Computed values

We ran r²SCAN on wurtzite GaN with Mg on 8.33% of the cation sites and Hf on 8.33% of the cation sites ((0001) film at +2% biaxial strain, one quasi-random Ga40Mg4Hf4N48 cell) (remark: not checked against measurements) and found that its lattice constant a is 3.300 Å and its lattice constant c is 5.134 Å.

We ran RPBE on rescaled rev-vdW-DF2 geometries on substitutional B on the Si site 0.5 Å below the Si/Ti-terminated C54-TiSi2(131) surface (axes chosen so that a < b < c) (remark: the same calculation in rev-vdW-DF2 missed its lab check on pure metals; a host atom moved far off its site) and found that its substitution energy (B taken from gaseous BH3 minus 3/2 H2, Si returned to solid Si) is -0.07 eV and its segregation energy (from the like site 4.6 Å deep, negative if this site is favored) is -0.92 eV.

When a neutral S atom interacting with a neutral Ag atom in vacuum (ΔE = E_pair − ΣE_atom, lowest electronic state identified) is calculated with scalar-relativistic Hartree-Fock (remark: not checked against measurements), the interaction energy (0.6 Å apart) is 798.6 eV, the interaction energy (0.7 Å apart) is 488.0 eV, the interaction energy (0.8 Å apart) is 294.1 eV, the interaction energy (0.9 Å apart) is 176.6 eV, the interaction energy (1 Å apart) is 108.7 eV and the interaction energy (1.1 Å apart) is 68.95 eV.

When the removal of one surface atom as ZrF4(g) on surface-hydroxylated m-ZrO2(-111) having 4.5 bridging hydroxyls (OH) per nm² and then taking up 3.0 HF/nm² (cell area 1.33 nm²) is calculated with rev-vdW-DF2//r2SCAN+rVV10 (remark: not checked against measurements; a rebuilt layer, which a real surface needn't reach; an upper bound), the removal energy (at the easiest site found, with any ligands taken from the surface) is 6.72 eV.

We ran HSE06 on a Sn-for-Ge substitution (Sn_Ge) in alpha-quartz GeO2 and found that its distance from the Sn atom to its nearest neighbour, O (charge +1) is 1.89 Å, its displacement of the Sn atom from the lattice site (charge +1) is 0.37 Å, its distance from the Sn atom to its nearest neighbour, O (charge 0) is 1.92 Å and its displacement of the Sn atom from the lattice site (charge 0) is 0.06 Å.

When bis(ethylbenzene)molybdenum adsorbed on NH2/NH3-terminated AlN(0001), with NH2 on 3/4 and NH3 on 1/4 of the topmost Al atoms (supercell area of 1.00 nm²) is calculated with transition-state theory on rev-vdW-DF2//r2SCAN+rVV10 (remark: not checked against measurements; a structure isn't fully relaxed; the polar slab has an unscreened field), the Arrhenius activation energy of molecular desorption (250 °C) is 0.69 eV, the log10 of the rate constant of molecular desorption in s⁻¹ (150 °C) is 9.6, the log10 of the rate constant of molecular desorption in s⁻¹ (250 °C) is 11.2, the log10 of the rate constant of molecular desorption in s⁻¹ (350 °C) is 12.3 and the log10 of the rate constant of molecular desorption in s⁻¹ (450 °C) is 13.0.

We ran optB88-vdW//rev-vdW-DF2 on CH2CHNCH2_ads → CH2CNCH2_ads + H_ads on silicon-terminated NiSi2(111) (remark: the same calculation in rev-vdW-DF2 missed its lab check) and found that its activation barrier from the adsorbed reactant is 1.41 eV and its energy of the transition state relative to the gas-phase reactant is -0.56 eV.

We ran RPBE//rev-vdW-DF2 on the Br-transfer step from adsorbed SiBr3CH3 to the Mo(110) surface, SiBr3CH3* → SiBr2CH3* + Br* (remark: further bonds break past the saddle) and found that its energy of the transition state relative to the gas-phase reactant is 0.37 eV.

When a Ga atom (bonded to 4 O; 3.53 Å from the defect) at interstitial H (charge +1; as a hydroxyl; nearest metals Zn at 2.2 Å, Ga at 2.4 Å, Zn at 2.4 Å, In at 2.6 Å and In at 2.8 Å) in amorphous multicomponent oxide with In, Ga and Zn cations in a mole ratio of 2:1:1 is calculated with r²SCAN (remark: such values missed their lab check; a learned potential made the glass), the quadrupole coupling C_Q of ⁷¹Ga is 20.7 MHz and the field-gradient asymmetry η is 0.49.

We ran r2SCAN+rVV10 on lone Fe atom on a substrate-free pristine 1T-TiS2 single layer (at the transition state for crossing the sheet) and found that its distance from the sheet's mid-plane is 0.00 Å, its Bader charge of Fe is 0.68 e, its Hirshfeld moment of Fe is 2.79 μB, its net spin moment is 2 μB, its shortest Fe-S distance is 2.24 Å and its shortest Fe-Ti distance is 2.44 Å.

When CaHfO3 perovskite ((001) epitaxial film at a biaxial misfit strain of +1%, P21/m phase, pseudocubic axes chosen so that a ≤ b) is calculated with PBEsol on r2SCAN+rVV10 geometries (remark: not checked against measurements), the mean Born effective charge of Ca along a is 2.46 e, the mean Born effective charge of Ca along b is 2.37 e, the mean Born effective charge of Ca along c is 2.45 e, the mean Born effective charge of Hf along a is 5.61 e, the mean Born effective charge of Hf along b is 5.54 e and the mean Born effective charge of Hf along c is 5.66 e.

We ran r2SCAN+rVV10 on a free-standing (010) slab of monoclinic (P21/c) HfO2 with 8 cation layers (nothing adsorbed on either face) (remark: not checked against measurements) and found that its mean bond length in cation layer 1 (counted from the surface, mean of both faces) is 2.078 Å, its mean bond length in cation layer 2 (counted from the surface, mean of both faces) is 2.128 Å, its mean bond length in cation layer 3 (counted from the surface, mean of both faces) is 2.121 Å and its mean bond length in cation layer 4 (counted from the surface, mean of both faces) is 2.123 Å.

When the gas-phase oxidative addition RhCl(CO) + N2H4 → Rh(NH2)2Cl(CO) is calculated with ωB97X-D3(BJ), the reaction entropy at 298 K and 1 bar is -170.1 J/(mol K) and the zero-point contribution to the reaction enthalpy is 3.7 kJ/mol.

We ran r2SCAN+rVV10 on the reaction Si-CH3 + HCl → Si-Cl + CH4 of one molecule with one Si-CH3 bond in OSG (SiCOH) with one methyl group per Si atom (modeled as Si22C22O33H66) (at one 1.85 Å bond picked for a low product, with the attacked Si bonded to 2 O and 2 C, and the leaving C to 3 H and 1 Si at angles of 110°, 111° and 112° to the bond, before the molecule comes) (remark: the glass is a bond-switching model) and found that its Bader charge of the attacked Si is 3.05 e and its Bader charge of the leaving C is -0.74 e.

When the reaction CNH* → NH* + C* on Ni-terminated δ-Ni2Si(100) (axes b < a < c) is calculated with rev-vdW-DF2 (remark: not checked against measurements), the reaction energy (each species adsorbed separately) is 0.78 eV.

We ran r²SCAN on an H atom (neighbours Ga at 1.60 Å (which has 3 O), Ga at 2.00 Å (3 O); nearest O at 2.62 and 2.83 Å) at an O vacancy holding one H (charge 0; as H on metal; the missing O was bonded to 3 Ga; nearest metals Ga at 1.6 Å, Ga at 2.1 Å, Ga at 2.1 Å, Zn at 3.4 Å and Ga at 3.5 Å) in amorphous gallium zinc oxide with an atomic Ga:Zn ratio of 2:1 (remark: a learned potential made the glass; this form is never the stable one in HSE06) and found that its net s spin on the atom (in its PAW sphere) is 0.019 electrons.

When the reaction 3 IrF6(g) + 11/2 SiH2Cl2(g) → Ir3Si(s) + 9/2 SiF4(g) + 11 HCl(g) is calculated with rev-vdW-DF2 (remark: this method missed its lab check, putting depositions too far uphill), the electronic reaction energy is -34.04 eV, the reaction free energy with each gas at 1 bar (200 °C) is -38.12 eV, the reaction free energy with each gas at 1 bar (300 °C) is -38.93 eV and the reaction free energy with each gas at 1 bar (400 °C) is -39.75 eV.

We ran transition-state theory on optB88-vdW//r2SCAN+rVV10 on benzoic acid adsorbed on amorphous SiO2 surface bearing 4.1 OH groups per nm² (10 Pa gas pressure, 1.45 nm² cell) (remark: not checked against measurements; one patch of a glass that a learned potential made; the slab has a lower form) and found that its log10 of the equilibrium fractional coverage by the intact molecule, ignoring reactions (250 °C) is -0.4.

When an O atom (bonded to 3 In and 1 Zn at 2.06 to 2.34 Å) in amorphous multicomponent oxide with In, Ga and Zn cations in a mole ratio of 3:1:2 (pristine, quenched model 3) is calculated with HSE06 on r2SCAN geometries (remark: such values missed their lab check; a learned potential made the glass), the quadrupole coupling C_Q of ¹⁷O is -2.11 MHz.

We ran PBEsol on interstitial B diffusion in hcp Co [P63/mmc] (path: the lowest for long-range travel within one plane) and found that its migration barrier is 1.01 eV.

We ran HSE06 on r2SCAN geometries on Ni_i at the As-terminated core of the 30° Shockley partial in AsGa [F-43m] (Burgers vector 1/6⟨112⟩, line along ⟨110⟩, glide plane (111), core structure: glide set, with its core atoms paired along the line, one defect per 16.0 Å of line) (remark: the same calculation in r2SCAN missed its lab check in Si; includes the potential of a charged line, which depends on the cell) and found that its binding energy to the dislocation (positive if they attract, Fermi level 0.12 eV above the valence band) is 0.02 eV and its binding energy to the dislocation (positive if they attract, Fermi level 0.93 eV above the valence band) is 1.17 eV.

When a surface Ni atom (bonded to H and 4 Si, and to Al of the adsorbate; 0.2 Å above the adsorbate-free surface's top heavy atom) beside reacted AlMe3 (split into C2H6Al (on Ni and Si) and CH3 (on Si)) on pristine NiSi(010) in the Pnma setting with b as the smallest lattice parameter (adsorbed at an areal density of 0.89/nm²) is calculated with r2SCAN on r2SCAN+rVV10 geometries (remark: the thin slab distorts; the surface is metastable, as it has a lower form; other products may be lower), the Bader charge of Ni (ground state) is -0.55 e and the Bader charge of Ni (with the core hole, counting its charge) is -0.15 e.

We ran CCSD(T)//PBE0-D3(BJ) on the gas-phase reaction Ga(NMe2)3 + H2O → Ga(NMe2)2(OH) + HNMe2 (remark: not checked against measurements; the reactants first form a complex; the barrier from the reactants' complex may be much higher) and found that its activation enthalpy at 298 K (one step, from separated reactants) is -16.4 kJ/mol.

When the reaction CH3OH* → CH2OH* + H* on Ru(0001) is calculated with harmonic transition-state theory on RPBE//rev-vdW-DF2, the log10 of the forward rate constant in s⁻¹ (200 °C) is 4.2, the log10 of the forward rate constant in s⁻¹ (300 °C) is 5.5, the log10 of the forward rate constant in s⁻¹ (400 °C) is 6.5, the log10 of the backward rate constant in s⁻¹ (300 °C, per site at unit coverages) is 6.2 and the log10 of the reaction probability per collision from the gas (300 °C) is -9.9.